First-principles data

We ran SevenNet-l3i5 (machine-learned potential) on InN in F-43m (-3% biaxial strain in the (110) plane) and found that its lowest optical phonon at the zone centre (negative if imaginary) is 440.0 cm⁻¹.
We ran Tersoff (force field) on silicon(IV) oxide in C2 (-0.8% biaxial strain in the (010) plane) and found that its energy relative to the unstrained cell is 0.779 meV/atom and its mean in-plane stress, positive in tension is -0.966 GPa.
We ran DFT-PBEsol on chalcopyrite copper aluminium ditelluride (-1.6% biaxial strain in the (001) plane) and found that its volume is 26.5 Å³/atom.
When Sr2Ru2NiIrAs4 in C222 (-2.4% biaxial strain in the (010) plane) is calculated with DFT-PBEsol, the density of states within about 0.2 eV of the Fermi level is 0.502 states/eV per atom, the energy relative to the unstrained cell is 10.56 meV/atom and the mean in-plane stress, positive in tension is -3.882 GPa.
When Zr6CN5 in P-3m1 is calculated with DFT-r2SCAN, the density is 7.119 g/cm³, the mean distance to the nearest neighbour is 2.295 Å, the lattice constant a is 3.261 Å, the lattice constant c is 15.94 Å and the mean distance from the Zr site to its 6 nearest neighbours is 2.304 Å.
We ran HISS+SOC on Pb4SSe2Te in P2/m (-0.8% biaxial strain in the (001) plane) (remark: doubtful: the gap is so narrow that the bands may be crossed or inverted) and found that its calculated band gap is 0.08 eV.
When CsSiS3 in P-1 (-0.75% uniaxial strain along [100]) is calculated with DFT-r2SCAN, the energy relative to the unstrained cell is 0.404 meV/atom and the uniaxial stress, positive in tension is -0.603 GPa.
When Al3Ga5Si4O20 in P1 is calculated with SevenNet-0 (machine-learned potential), the volume is 11.8 Å³/atom.
When Mg3Zn2O5 in R-3m (+1.6% biaxial strain in the (0001) plane) is calculated with PET-OMAD-S (machine-learned potential), the mean lattice thermal conductivity at 300 K is 6.426 W/(m K), the lattice thermal conductivity across the c axis at 300 K is 7.325 W/(m K), the lattice thermal conductivity along the c axis at 300 K is 4.628 W/(m K) and the mean lattice thermal conductivity at 300 K with a single isotope of each element is 6.537 W/(m K).
When Ge2SeTe in R3m is calculated with r2SCAN+rVV10 (remark: doubtful: the gap is so narrow that the bands may be inverted), the mean electron effective mass is 0.22 m_e.
When AgLiCdSiS4 in I-4 is calculated with DFT-r2SCAN (remark: without LO-TO splitting), the highest zone-center phonon frequency is 515 cm-1.
When La2IrNi in R3m is calculated with r2SCAN+D3(BJ) (remark: doubtful), the mean Fermi velocity is 2.544 10⁵ m/s.